Computed values

C7H10N2O5 (P21) was studied in r²SCAN+rVV10, where its shear modulus μ equals 11.8 GPa, its Young's modulus equals 30.3 GPa, its Poisson's ratio equals 0.28, its calculated density equals 1.73 g/cm³, its B equals 19.3 GPa and its universal anisotropy equals 4.2. C12H12CoN8 (P21/c) was studied in r²SCAN+rVV10, where its shear modulus μ equals 12.2 GPa, its Young's modulus equals 31.8 GPa, its Poisson's ratio equals 0.30, its calculated density equals 1.82 g/cm³, its B equals 19.8 GPa and its universal anisotropy equals 3.3. LaCoSn2Bi (P4/mmm) was studied in r²SCAN+rVV10, where its shear modulus μ equals 36.9 GPa, its Young's modulus equals 95.0 GPa, its Poisson's ratio equals 0.29, its calculated density equals 8.51 g/cm³, its B equals 72.9 GPa and its universal anisotropy equals 0.42. Sc7Cl12 (R3) was studied in r²SCAN, where its shear modulus μ equals 23.3 GPa, its Young's modulus equals 56.5 GPa, its Poisson's ratio equals 0.21, its calculated density equals 2.82 g/cm³, its B equals 32.6 GPa and its universal anisotropy equals 0.08. Within r²SCAN, TiVSi (I4/mmm) is found to have a shear modulus μ of 57.6 GPa, a Young's modulus of 155 GPa, a Poisson's ratio of 0.35, a calculated density of 4.88 g/cm³, a B of 167 GPa and a universal anisotropy of 23. Within r²SCAN, Bi2 O7 Sr2 (Imma) is found to have a shear modulus μ of 65.0 GPa, a Young's modulus of 165 GPa, a Poisson's ratio of 0.27, a calculated density of 7.03 g/cm³, a B of 117 GPa and a universal anisotropy of 0.16. WFePd4 (P4/mmm) was studied in r²SCAN, where its shear modulus μ equals 79.8 GPa, its Young's modulus equals 211 GPa, its Poisson's ratio equals 0.32, its calculated density equals 12.6 g/cm³, its B equals 201 GPa and its universal anisotropy equals 0.81. Ga2 Ni9 Ti1 (P4/mmm) was studied in r²SCAN, where its shear modulus μ equals 96.5 GPa, its Young's modulus equals 251 GPa, its Poisson's ratio equals 0.30, its calculated density equals 8.87 g/cm³, its B equals 207 GPa and its universal anisotropy equals 0.80. FeCo2Zn (P4/mmm) was studied in r²SCAN, where its shear modulus μ equals 98.0 GPa, its Young's modulus equals 248 GPa, its Poisson's ratio equals 0.27, its calculated density equals 8.58 g/cm³, its B equals 176 GPa and its universal anisotropy equals 0.95. Cu3 Ga4 Ni1 Y2 (P-4m2) was studied in r²SCAN, where its shear modulus μ equals 43.6 GPa, its Young's modulus equals 115 GPa, its Poisson's ratio equals 0.32, its calculated density equals 7.07 g/cm³, its B equals 108 GPa and its universal anisotropy equals 0.23. Within r²SCAN+rVV10, H1 K3 O1 S4 W1 (Pmn21) is found to have a shear modulus μ of 12.4 GPa, a Young's modulus of 31.1 GPa, a Poisson's ratio of 0.26, a calculated density of 3.06 g/cm³, a B of 21.6 GPa and a universal anisotropy of 0.05. C15 HfW2 (Fd-3m) was studied in r²SCAN, where its shear modulus μ equals 103 GPa, its Young's modulus equals 268 GPa, its Poisson's ratio equals 0.31, its calculated density equals 16.6 g/cm³, its B equals 232 GPa and its universal anisotropy equals 0.08. Experiment gives HfW2 (Fd-3m) a density of 16.8 g/cm³ (approximate). Within r²SCAN, Ge1 Mo1 Pt2 Si2 (Pmc21) is found to have a shear modulus μ of 96.0 GPa, a Young's modulus of 247 GPa, a Poisson's ratio of 0.29, a calculated density of 11.2 g/cm³, a B of 195 GPa and a universal anisotropy of 0.21. Within r²SCAN, C1 P2 Ti4 (Pbam) is found to have a shear modulus μ of 89.4 GPa, a Young's modulus of 226 GPa, a Poisson's ratio of 0.26, a calculated density of 4.40 g/cm³, a B of 157 GPa and a universal anisotropy of 0.25. Within r²SCAN, Al1 Ca1 Pd1 Si2 (I-4m2) is found to have a shear modulus μ of 56.4 GPa, a Young's modulus of 143 GPa, a Poisson's ratio of 0.27, a calculated density of 4.35 g/cm³, a B of 101 GPa and a universal anisotropy of 0.28. RbSb (P212121) was studied in r²SCAN+rVV10, where its shear modulus μ equals 6.0 GPa, its Young's modulus equals 15.9 GPa, its Poisson's ratio equals 0.32, its calculated density equals 4.11 g/cm³, its B equals 14.7 GPa and its universal anisotropy equals 1.1. As measured, it has a density of 4.08 g/cm³ (X-ray). Mg1 O6 V2 (C2/c) was studied in r²SCAN, where its shear modulus μ equals 33.7 GPa, its Young's modulus equals 85.1 GPa, its Poisson's ratio equals 0.26, its calculated density equals 3.04 g/cm³, its B equals 58.9 GPa and its universal anisotropy equals 0.31. Ni3 S3 Zr1 (R-3) was studied in r²SCAN, where its shear modulus μ equals 63.1 GPa, its Young's modulus equals 162 GPa, its Poisson's ratio equals 0.29, its calculated density equals 5.79 g/cm³, its B equals 127 GPa and its universal anisotropy equals 0.24. Within r²SCAN, Fe1 Ni3 S4 (P-43m) is found to have a shear modulus μ of 26.0 GPa, a Young's modulus of 67.3 GPa, a Poisson's ratio of 0.29, a calculated density of 4.39 g/cm³, a B of 54.1 GPa and a universal anisotropy of 0.66. B2 Ni1 Ta2 (Immm) was studied in r²SCAN, where its shear modulus μ equals 203 GPa, its Young's modulus equals 493 GPa, its Poisson's ratio equals 0.22, its calculated density equals 13.4 g/cm³, its B equals 289 GPa and its universal anisotropy equals 0.09. Ga1 Rh1 Sn1 (F-43m) was studied in r²SCAN, where its shear modulus μ equals 28.4 GPa, its Young's modulus equals 78.9 GPa, its Poisson's ratio equals 0.39, its calculated density equals 8.51 g/cm³, its B equals 118 GPa and its universal anisotropy equals 0.06. Ir1 Mg1 Rh6 (Fm-3m) was studied in r²SCAN, where its shear modulus μ equals 143 GPa, its Young's modulus equals 363 GPa, its Poisson's ratio equals 0.26, its calculated density equals 12.5 g/cm³, its B equals 256 GPa and its universal anisotropy equals 0.48. Within r²SCAN, Cu1 Ga4 Pd3 Y2 (P-4m2) is found to have a shear modulus μ of 13.5 GPa, a Young's modulus of 38.8 GPa, a Poisson's ratio of 0.44, a calculated density of 7.72 g/cm³, a B of 105 GPa and a universal anisotropy of 15. Al2 Hf6 Pt1 (P-62m) was studied in r²SCAN, where its shear modulus μ equals 70.8 GPa, its Young's modulus equals 180 GPa, its Poisson's ratio equals 0.27, its calculated density equals 12.1 g/cm³, its B equals 130 GPa and its universal anisotropy equals 0.07. Within r²SCAN, In3 Zn1 Zr2 (Cmmm) is found to have a shear modulus μ of 56.1 GPa, a Young's modulus of 141 GPa, a Poisson's ratio of 0.25, a calculated density of 7.87 g/cm³, a B of 94.9 GPa and a universal anisotropy of 0.27. Within r²SCAN, Nb5 Si3 (I4/mcm) is found to have a shear modulus μ of 134 GPa, a Young's modulus of 330 GPa, a Poisson's ratio of 0.23, a calculated density of 7.07 g/cm³, a B of 205 GPa and a universal anisotropy of 0.03. Experimentally, it has a Young's modulus of 330 GPa and a density of 7.16 g/cm³. Within r²SCAN, Cr1 Mn1 W1 (Imma) is found to have a shear modulus μ of 102 GPa, a Young's modulus of 268 GPa, a Poisson's ratio of 0.31, a calculated density of 12.5 g/cm³, a B of 232 GPa and a universal anisotropy of 0.24. Within r²SCAN, Al3 Ti1 Y2 (R-3m) is found to have a shear modulus μ of 63.2 GPa, a Young's modulus of 151 GPa, a Poisson's ratio of 0.19, a calculated density of 4.05 g/cm³, a B of 82.0 GPa and a universal anisotropy of 0.03. Within r²SCAN, Ag1 Y4 (I4/mmm) is found to have a shear modulus μ of 26.3 GPa, a Young's modulus of 66.3 GPa, a Poisson's ratio of 0.26, a calculated density of 5.18 g/cm³, a B of 46.2 GPa and a universal anisotropy of 0.67. Na3SbS3 (P213) was studied in r²SCAN, where its shear modulus μ equals 13.0 GPa, its Young's modulus equals 33.3 GPa, its Poisson's ratio equals 0.28, its calculated density equals 2.93 g/cm³, its B equals 25.1 GPa and its universal anisotropy equals 0.00. B1 Fe4 Lu1 (P6/mmm) was studied in r²SCAN, where its shear modulus μ equals 93.3 GPa, its Young's modulus equals 235 GPa, its Poisson's ratio equals 0.26, its calculated density equals 8.89 g/cm³, its B equals 161 GPa and its universal anisotropy equals 0.02. Within r²SCAN, V5Se4S4 (C2/m) is found to have a shear modulus μ of 48.4 GPa, a Young's modulus of 118 GPa, a Poisson's ratio of 0.22, a calculated density of 4.77 g/cm³, a B of 69.7 GPa and a universal anisotropy of 0.26.